Calculated properties

Crystal & Symmetry & Theory & Calculated min. direct gap [eV] & Density ρ [g/cc] & Energy above the lowest-energy combination of other phases [meV atom⁻¹] \\
\hline
Ba$_2$LaNbO$_6$ & P2$_1$/c, monoclinic & HSE06 & 4.72 & 6.23 & 3 \\